DFT results

Rh$_{3}$Ru$_{3}$Ta$_{2}$ (Pmmm) by r2SCAN -> elastic modulus c$_{11}$ 409 GPa, elastic modulus c$_{12}$ 226 GPa, elastic modulus c$_{13}$ 239 GPa, elastic modulus c$_{22}$ 427 GPa, elastic modulus c$_{23}$ 228 GPa, elastic modulus c$_{33}$ 406 GPa
C$_{10}$H$_{7}$ClO (Pna2$_{1}$) by r2SCAN+rVV10 -> E$_{form}$ -0.1 eV/atom
InRh$_{3}$V$_{2}$ (P4/mmm) by r2SCAN -> nearest-neighbour V–Rh distance 2.58 angstrom, nearest-neighbour Rh–In distance 2.85 angstrom
CoLu$_{2}$O$_{14}$S$_{2}$Te$_{2}$ (P$\bar{1}$) by r2SCAN+U -> number of electrons in occupied 2p states per O atom 4.9, oxygen 2p band centre (filled states only, valence band top at zero) -3.42 eV
TmFe4Ge2 (P42/mnm) by r2SCAN -> number of electrons in occupied 5d states per Tm atom 2.3, occupied Tm 5d band center relative to the Fermi level -2.56 eV, number of electrons in occupied 3d states per Fe atom 6.7, occupied Fe 3d band center relative to the Fermi level -2.71 eV, number of electrons in occupied 4s states per Ge atom 1.4, occupied Ge 4s band center relative to the Fermi level -9.52 eV
AgAu$_{4}$Pd (C2/m) by r2SCAN -> bare plasma frequency ω$_{pl}$ 7.12 eV, √⟨v_F²⟩ 11.3 ×10⁵ m/s, bulk resistivity × electron mean free path 11.3 ×10⁻¹⁶ Ω m², lowest plasma frequency ω$_{p}$ 6.68 eV, maximum plasma energy ħω_p 7.44 eV, ρ$_{0λ}$ along the best axis 10.8 ×10⁻¹⁶ Ω m²
AsNbO$_{4}$ (Pna2$_{1}$) by r2SCAN -> shear modulus 42.5 GPa, Young's modulus (Y) 105 GPa, negative ratio of transverse to axial strain 0.23, mass per unit volume 4.78 g/cm3, bulk modulus −V(∂P/∂V) 64.5 GPa, universal anisotropy index A^U 0.68
Sr5C4S (Cm) by r2SCAN+rVV10 -> magnetic moment per atom 0.1 μB per atom